Simulation summary

sodium tantalum niobium oxide (Na2TaNbO6) in R3, no. 146, ε_biax = -1% in the (0001) plane / CHGNet 0.3.0 (machine-learned potential) / strain-induced change in total energy 1.418 meV atom⁻¹ / mean in-plane stress σ_∥ (positive = tensile) -1.867 GPa
GaAlN2 in R-3m, +2% biaxial strain in the (0001) plane / PET-MAD-S 1.6 (machine-learned potential) / strain-induced change in total energy 14.26 meV atom⁻¹ / mean in-plane stress σ_∥ (positive = tensile) 12.61 GPa
intermetallic MgYAuPb in F-43m, no. 216, ε_biax = +1% in the (001) plane / SevenNet-0 (machine-learned potential) / strain-induced change in total energy 0.239 meV atom⁻¹ / mean in-plane stress σ_∥ (positive = tensile) 0.187 GPa
Ga2Al3As3Sb2 in R3m, no. 160, ε_biax = +3% in the (11-20) plane / SevenNet-l3i5 (machine-learned potential) / strain-induced change in total energy 14.21 meV atom⁻¹ / mean in-plane stress σ_∥ (positive = tensile) 2.808 GPa
GaScO3 in R-3, +0.75% uniaxial strain along [11-20] / GGA-PBEsol / strain-induced change in total energy 0.362 meV atom⁻¹ / axial stress under uniaxial loading (tensile positive) 1.610 GPa
barium niobium oxide (BaNb3O6) in R3m, no. 160, uniaxially strained by -0.5% along [0001] / PET-OMat-S (machine-learned potential) / strain-induced change in total energy 0.256 meV atom⁻¹ / axial stress under uniaxial loading (tensile positive) -1.065 GPa
SiO2 in I-4m2, +0.75% biaxial strain in the (100) plane / non-SCC DFTB (tight binding) / strain-induced change in total energy 0.838 meV atom⁻¹ / mean in-plane stress σ_∥ (positive = tensile) 0.901 GPa
alpha-KHF2, uniaxially strained by +0.75% along [100] / GGA-PBE / strain-induced change in total energy 0.000 meV atom⁻¹ / axial stress under uniaxial loading (tensile positive) 0.247 GPa
rock-salt LaP in Fm-3m, +2.4% biaxial strain in the (001) plane, other dimensions held / r²SCAN / strain-induced change in total energy 17.97 meV atom⁻¹ / mean in-plane stress σ_∥ (positive = tensile) 4.110 GPa
triclinic CaGe2O5, uniaxially strained by -1.5% along [010] / PET-OMAD-S+D3(BJ) (machine-learned potential) / strain-induced change in total energy 1.363 meV atom⁻¹ / axial stress under uniaxial loading (tensile positive) 1.578 GPa
intermetallic MoFeAl6 in C2/m, no. 12, ε_biax = +1.2% in the (100) plane / EAM (force field) (remark: doubtful: it relaxed to a cell whose proportions differ from the given one's by over 8%) / strain-induced change in total energy 1.384 meV atom⁻¹ / mean in-plane stress σ_∥ (positive = tensile) 1.099 GPa
LiFe6Ge3Si in R3m, no. 160, uniaxially strained by -1.2% along [0001] / GGA-PBEsol (remark: doubtful: it includes the strain energy of another functional's geometry) / strain-induced change in total energy -2.759 meV atom⁻¹
scandium tantalum vanadium oxide (Sc2TaVO8) in I-4, no. 82, ε_biax = +3% in the (001) plane / GGA-PBEsol / strain-induced change in total energy 21.38 meV atom⁻¹ / mean in-plane stress σ_∥ (positive = tensile) 9.944 GPa
SiC3 in P-4m2, no. 115, ε_biax = +4.5% in the (001) plane / GGA-PBEsol / strain-induced change in total energy 55.48 meV atom⁻¹ / mean in-plane stress σ_∥ (positive = tensile) 23.50 GPa
niobium molybdenum oxide (NbMoO4), free-standing 2D crystal, ε_biax = +3.6% in plane / GGA-PBE / strain-induced change in total energy 54.27 meV atom⁻¹ / mean in-plane 2D stress (positive = tensile) 9.133 N/m
YScInN3 in I4mm, +3% biaxial strain in the (110) plane / GGA-PBE / strain-induced change in total energy 18.35 meV atom⁻¹ / mean in-plane stress σ_∥ (positive = tensile) 6.842 GPa
indium silver telluride (InAgTe2) in P-42_1m, no. 113, ε_biax = +3% in the (100) plane / r²SCAN / strain-induced change in total energy 8.400 meV atom⁻¹ / mean in-plane stress σ_∥ (positive = tensile) 1.500 GPa
bismuth copper sulfide (BiCu3S3) in R-3, no. 148, ε_biax = -0.8% in the (0001) plane / PET-OMAD-S+D3(BJ) (machine-learned potential) / strain-induced change in total energy 0.873 meV atom⁻¹ / mean in-plane stress σ_∥ (positive = tensile) -0.997 GPa
copper indium gallium selenide (Cu2InGaSe4) in I-4, no. 82, [001] axis strained by +4.5%, remaining dimensions unchanged / PET-OMat-S (machine-learned potential) / strain-induced change in total energy 11.13 meV atom⁻¹ / axial stress under uniaxial loading (tensile positive) 3.231 GPa
LaN3O6 in R3m, no. 160, ε_biax = -3.6% in the (0001) plane / MACE-MPA-0 (machine-learned potential) (remark: doubtful: it relaxed to a cell whose proportions differ from the given one's by over 8%) / strain-induced change in total energy 9.560 meV atom⁻¹ / mean in-plane stress σ_∥ (positive = tensile) -2.939 GPa
CdZnGa4O8 in F-43m, -2.4% uniaxial strain along [110] / GFN1-xTB (tight binding) / strain-induced change in total energy 1.987 meV atom⁻¹ / axial stress under uniaxial loading (tensile positive) -2.285 GPa
GeSi3 in P2/m, -2.4% biaxial strain in the (100) plane, other dimensions held / GGA-PBEsol / strain-induced change in total energy 17.20 meV atom⁻¹ / mean in-plane stress σ_∥ (positive = tensile) -5.905 GPa
spinel CoRh2O4, -2.25% (001) biaxial strain, out-of-plane dimension fixed / GGA-PBE (remark: doubtful) / strain-induced change in total energy 16.02 meV atom⁻¹
GeSi2O6 in C2, no. 5, [001] axis strained by +2.4%, remaining dimensions unchanged / PET-OMAD-S (machine-learned potential) / strain-induced change in total energy 2.215 meV atom⁻¹ / axial stress under uniaxial loading (tensile positive) 2.207 GPa